Calculated properties

PtNiAl3 (#156) by DFT (PBEsol) => density of states within about 0.4 eV of the Fermi energy 0.231 states/eV per atom
Ni4Zn(110) surface (#87), film thickness 3.9 Å by HSE06 hybrid DFT (remark: doubtful: the cells may be in different spin or electronic states, so their differences needn't come from the stated change) => vacuum work function 3.99 eV
Hf2Ti3C4 (C2/m) by HISS => density of states within about 0.4 eV of the Fermi energy 0.196 states/eV per atom
Sr2ZnO3 (C2/c), (001) surface, 5.9 Å film by HSE06 hybrid DFT => theoretical lowest direct bandgap 3.221 eV
NiSnBi, (11-20)-oriented film, film thickness ~8 Å, plane indexed on the ordered lattice, Pb replacing the outermost Sn atoms by vdW-DF-cx => vacuum work function 4.03 eV
Y8GaGe3Te4 (R-3m), neutral Ge-on-Te antisite (site 1 of 2), 32-atom cell by r2SCAN meta-GGA => average outward displacement of the defect's nearest neighbors -0.185 Å, maximum atomic displacement in the host lattice 0.188 Å
ZrSn2S6 (#162), N dopant on a S site (NS), 1/18 substitution by r2SCAN+D3(BJ) => a 6.361 Å, lattice constant c 5.780 Å, mean dopant-site bond length (CN = 3) 2.087 Å, ΔV_atom/V_atom -3.473 %
trigonal dilithium hexafluorozirconate(10-11) surface, film thickness 6.3 Å by DFT (PBEsol) => ionization potential (IP) 9.85 eV
Sc3HfSn2C2 (#156), neutral antisite Sc on the Hf sublattice (ScHf), 32-site supercell by optB88-vdW => density of states within about 0.4 eV of the Fermi energy 0.349 states/eV per atom
AcGaF6 (#166), neutral missing F atom (VF), 24-site supercell by r2SCAN meta-GGA => theoretical maximum gap around the Fermi energy 3.796 eV, theoretical HOMO-LUMO gap 1.315 eV
MgHg5SeTe5 (#1), Sb dopant on a Te site (SbTe) (site 2 of 5), 1/15 substitution by SCAN+rVV10 (remark: doubtful: it includes the strain energy of another functional's geometry) => ΔE_sub 0.71 eV
Y4AgSeS2 (#10) by HSE06 hybrid DFT => density of states within about 0.4 eV of the Fermi energy 0.451 states/eV per atom
NiF4 (nickel(IV) fluoride) (#2), O dopant on a F site (OF) (3-fold site), 1/28 substitution by r2SCAN+rVV10 => a 3.044 Å, unit cell dimension b 3.046 Å, lattice constant c 7.701 Å, mean dopant-site bond length (CN = 3) 1.867 Å, ΔV_atom/V_atom -0.366 %
FeCo6Pd2 (C2/m) by r2SCAN meta-GGA => magnetic moment 1.64 μ_B/atom
TaNiAl2 (#123) by r2SCAN+rVV10 => volume 14.0 Å3/atom
Ge5S2SeTe2(010) surface (#8), film thickness 4.0 Å by MS-PBEl (remark: doubtful: it includes the strain energy of another functional's geometry) => surface formation energy 0.09 J m-2